Computed values

HISS predicts that Ti6Cu4InPb5 [Amm2] (remark: doubtful: the cell and its end members may not have kept one structure) has a Ti3Cu2In3–Ti3Cu2Pb3 mixing energy (P-62m endmembers as reference) of 15.33 meV/atom.